Crystal & Case & Method & Remark & Segregation energy from a substitutional site in bulk Rh (negative if bound) [eV] \\
\hline
Cu impurity at the Sigma 11 (113) symmetric tilt boundary about [1-10] in fcc Rh & Rh substitutional site, 1.3 Å off the boundary plane, 1 solute/0.84 nm² & r²SCAN & this method missed its lab check & -0.13 \\